- Mg3Cu2Tl in P4/mmm: DFT (PBEsol) formation energy per atom -0.05 eV per atom
- CaS3 in P-421m: HSE06 hybrid DFT formation energy per atom -0.98 eV per atom
- InAlPSb in No. 17: rev-vdW-DF2 formation energy per atom -0.20 eV per atom
- RbZnBiF6 in No. 149: DFT-LDA (remark: doubtful: it includes the strain energy of another functional's geometry) formation energy per atom -2.60 eV per atom
- CdZn2SSe2 in No. 119: mBEEF formation energy per atom -0.74 eV per atom
- Mg7Sb in No. 187: HSE06 hybrid DFT formation energy per atom -0.08 eV per atom
- Ba6In4AsP7 in No. 1: DFT (PBEsol) formation energy per atom -0.84 eV per atom
- Sc3SnTe2 in Immm: WC (remark: doubtful: it includes the strain energy of another functional's geometry) formation energy per atom -1.04 eV per atom
- MoCu3Zn2 in No. 123: DFT (PBEsol) formation energy per atom 0.01 eV per atom
- CdHg2SnTe4 in No. 82: SG4 formation energy per atom -0.09 eV per atom
- CaLaPt2Zn2 in P-3m1: r2SCAN meta-GGA formation energy per atom -0.89 eV per atom
- CuTi2As3 in No. 115: WC formation energy per atom -0.60 eV per atom